Task: estimate the r2SCAN-D4//ωB97X-D3(BJ) result for the vapor-phase ligand metathesis of HfH(CH3O)3 with AlH3 giving HfH2(CH3O)2 and AlH2(CH3O) (remark: not checked against measurements).
Answer: reaction enthalpy at 298 K 47.6 kJ/mol

Task: estimate the ωB97M-V//ωB97X-D3(BJ) result for the gas-phase reaction Ru(C2H5)Cp(CO)2 + Si(NH2)4 → Ru(C2H5)(NH2)(CO)2 + Si(NH2)3(cyclo[CHCHCHCHCH]) (second reactant: a molecular model of an amino group; surface modeled: silicon nitride) (remark: not checked against measurements).
Answer: reaction enthalpy at 298 K 257.6 kJ/mol, Gibbs energy of reaction at 100 °C and 1 bar 241.8 kJ/mol, Gibbs energy of reaction at 200 °C and 1 bar 237.8 kJ/mol, Gibbs energy of reaction at 300 °C and 1 bar 233.8 kJ/mol and Gibbs energy of reaction at 400 °C and 1 bar 229.8 kJ/mol

Q: What does ωB97M-V//ωB97X-D3(BJ) (ωB97X-V for some structures) give for the protolytic ligand substitution of MoCl5(g) with CH3C(O)OH(g) that produces Mo(CH3C(O)O)Cl4(g) and releases HCl(g) (remark: this method missed its lab check on transition metals' reaction enthalpies)?
A: The reaction enthalpy at 298 K is -31.8 kJ/mol, the Gibbs energy of reaction at 100 °C and 1 bar is -17.0 kJ/mol, the Gibbs energy of reaction at 200 °C and 1 bar is -13.0 kJ/mol, the Gibbs energy of reaction at 300 °C and 1 bar is -9.1 kJ/mol and the Gibbs energy of reaction at 400 °C and 1 bar is -5.3 kJ/mol.

Task: estimate the PBE0-D3(BJ)//ωB97X-D3(BJ) result for the vapor-phase ligand metathesis of Ta(CH3)3Cl2 with SiCl(CH3)3 giving Ta(CH3)2Cl3 and Si(CH3)4 (remark: not checked against measurements).
Answer: reaction enthalpy at 298 K -42.0 kJ/mol

Q: What does PBE0-D3(BJ)//ωB97X-D3(BJ) give for the gas-phase protolysis Ru(C2H5)Cp(CO)2 + HBr → RuCpBr(CO)2 + C2H6 (remark: the same calculation in ωB97M-V missed its lab check on transition metals' reaction enthalpies)?
A: The reaction enthalpy at 298 K is -120.0 kJ/mol.

Q: What does PBE0-D3(BJ)//ωB97X-D3(BJ) give for the gas-phase protolysis NiCp2 + PH3 → Ni(PH2)Cp + CpH (remark: the same calculation in ωB97M-V missed its lab check on transition metals' reaction enthalpies)?
A: The reaction enthalpy at 298 K is 108.5 kJ/mol.

Q: What does PBE0-D3(BJ)//ωB97X-D3(BJ) give for the gas-phase protolysis MnCp2 + CH3OH → Mn(CH3O)Cp + CpH (remark: the same calculation in ωB97M-V missed its lab check on transition metals' reaction enthalpies; a ground state's spin is unsure)?
A: The reaction enthalpy at 298 K is 42.7 kJ/mol.

Q: What does RPBE//PBE0-D3(BJ) give for the gas-phase reaction CH2CCHCHCHCCH → CHCCHCCHCCH + H2 (remark: not checked against measurements)?
A: The reaction enthalpy at 298 K is 192.5 kJ/mol.

Q: What does CCSD(T)//ωB97X-D3(BJ) give for the gas-phase ligand exchange TaHCl4 + BH3 → TaH2Cl3 + BH2Cl (remark: not checked against measurements)?
A: The reaction enthalpy at 298 K is 47.8 kJ/mol.

Task: estimate the ωB97M-V//ωB97X-D3(BJ) result for the protolytic ligand exchange Ti(CH3CH(CH3)O)4 + HI → Ti(CH3CH(CH3)O)3I + CH3CH(CH3)OH in the gas phase (remark: this method missed its lab check on transition metals' reaction enthalpies).
Answer: reaction enthalpy at 298 K -19.4 kJ/mol, Gibbs energy of reaction at 100 °C and 1 bar -32.2 kJ/mol, Gibbs energy of reaction at 200 °C and 1 bar -36.2 kJ/mol, Gibbs energy of reaction at 300 °C and 1 bar -40.1 kJ/mol and Gibbs energy of reaction at 400 °C and 1 bar -44.0 kJ/mol

Q: What does r2SCAN-D4//ωB97X-D3(BJ) give for the homogeneous gas-phase silylation step ScBr3 + Si2Cl6 → Sc(SiCl3)Br2 + SiBrCl3 (remark: not checked against measurements; an atom bridges the metal and another atom in the product)?
A: The reaction enthalpy at 298 K is 67.4 kJ/mol.

Task: estimate the PW6B95-D3(BJ)//ωB97X-D3(BJ) result for the gas-phase protolysis Ni(acac)2 + CH3CH(CH3)OH → Ni(CH3CH(CH3)O)(acac) + Hacac (Hacac: acetylacetone (enol), acac: acetylacetonate) (remark: the same calculation in ωB97M-V missed its lab check on transition metals' reaction enthalpies; a ground state's spin is unsure).
Answer: reaction enthalpy at 298 K 98.9 kJ/mol

Task: estimate the PW6B95-D3(BJ)//ωB97X-D3(BJ) result for the gas-phase conversion of Ta(OH)3I2 to Ta(OH)4I via protonolysis by H2O with release of HI (remark: the same calculation in ωB97M-V missed its lab check on transition metals' reaction enthalpies).
Answer: reaction enthalpy at 298 K -1.2 kJ/mol

Task: estimate the ωB97M-V//ωB97X-D3(BJ) result for the gas-phase insertion pathway from TiI4 + GeH2 to Ti(GeH2I)I3 (remark: this method missed its lab check on transition metals' reaction enthalpies; a species has a lower, rearranged form).
Answer: reaction enthalpy at 298 K -119.7 kJ/mol, Gibbs energy of reaction at 100 °C and 1 bar -66.4 kJ/mol, Gibbs energy of reaction at 200 °C and 1 bar -51.3 kJ/mol, Gibbs energy of reaction at 300 °C and 1 bar -36.2 kJ/mol and Gibbs energy of reaction at 400 °C and 1 bar -21.1 kJ/mol

Q: What does PBE0-D3(BJ)//ωB97X-D3(BJ) give for the gas-phase reaction WCl5 + Si(OH)(NH2)3 → W(OSi(NH2)3)Cl4 + HCl (second reactant: a molecular model of a silanol on nitride; surface modeled: silicon nitride) (remark: not checked against measurements; the new group bends back onto the metal, which a surface may not allow; strong spin-orbit coupling is left out)?
A: The reaction enthalpy at 298 K is -101.9 kJ/mol.

Q: What does ωB97M-V//ωB97X-D3(BJ) give for the gas-phase reaction MoCp2 + Si(OH)(CH3)(OSiH3)2 → MoH(OSi(CH3)(OSiH3)2)Cp2 (second reactant: a molecular model of a silanol beside a methyl; surface modeled: a low-k organosilicate) (remark: not checked against measurements)?
A: The reaction enthalpy at 298 K is -114.3 kJ/mol, the Gibbs energy of reaction at 100 °C and 1 bar is -26.5 kJ/mol, the Gibbs energy of reaction at 200 °C and 1 bar is -3.4 kJ/mol, the Gibbs energy of reaction at 300 °C and 1 bar is 19.5 kJ/mol and the Gibbs energy of reaction at 400 °C and 1 bar is 42.2 kJ/mol.

Q: What does r2SCAN-D4//ωB97X-D3(BJ) give for the gas-phase protonolysis of (MeCp)Rh(chd) by PH3, giving Rh(PH2)(chd) and MeCpH (MeCpH: 1-methylcyclopentadiene, chd: 1,3-cyclohexadiene) (remark: the same calculation in ωB97M-V missed its lab check on transition metals' reaction enthalpies)?
A: The reaction enthalpy at 298 K is 161.8 kJ/mol.

Task: estimate the r2SCAN-D4//ωB97X-D3(BJ) result for the oxidative addition Mo(CH2CHCHCH2)2(g) + SiH2Cl2(g) → MoH(CH2CHCHCH2)2(SiHCl2)(g) (remark: the same calculation in ωB97M-V missed its lab check on transition metals' reaction enthalpies; the bond is only partly broken in the product).
Answer: reaction enthalpy at 298 K -184.9 kJ/mol

Task: estimate the PBE0-D3(BJ)//ωB97X-D3(BJ) result for the gas-phase insertion pathway from WBr5 + SiCl2 to W(SiBrCl2)Br4 (remark: the same calculation in ωB97M-V missed its lab check on transition metals' reaction enthalpies; strong spin-orbit coupling is left out; the bond is only partly broken in the product).
Answer: reaction enthalpy at 298 K -173.2 kJ/mol

Q: What does r2SCAN-D4//PBE0-D3(BJ) give for the gas-phase reaction CH3CH2N(CH3)CH3 → N(CH3)2 + C2H5?
A: The reaction enthalpy at 298 K is 283.8 kJ/mol.

Q: What does PBE0-D3(BJ)//ωB97X-D3(BJ) give for the gas-phase protolysis InCl3 + CH3CH2OH → In(CH3CH2O)Cl2 + HCl?
A: The reaction enthalpy at 298 K is 79.3 kJ/mol.

Q: What does PBE0-D3(BJ)//ωB97X-D3(BJ) give for the gas-phase conversion of Al(OH)2Cl to Al(OH)3 via protonolysis by H2O with release of HCl?
A: The reaction enthalpy at 298 K is 25.1 kJ/mol.

Q: What does ωB97M-V//ωB97X-D3(BJ) give for the gas-phase protolysis Ga(OH)F2 + H2O → Ga(OH)2F + HF?
A: The reaction enthalpy at 298 K is 20.0 kJ/mol, the Gibbs energy of reaction at 100 °C and 1 bar is 25.4 kJ/mol, the Gibbs energy of reaction at 200 °C and 1 bar is 26.6 kJ/mol, the Gibbs energy of reaction at 300 °C and 1 bar is 27.7 kJ/mol and the Gibbs energy of reaction at 400 °C and 1 bar is 28.7 kJ/mol.

Task: estimate the r2SCAN-D4//ωB97X-D3(BJ) result for the protolytic ligand substitution of RhH(CO)4(g) with CH3C(O)OH(g) that produces Rh(CH3C(O)O)(CO)4(g) and releases H2(g) (remark: the same calculation in ωB97M-V missed its lab check on transition metals' reaction enthalpies).
Answer: reaction enthalpy at 298 K 44.1 kJ/mol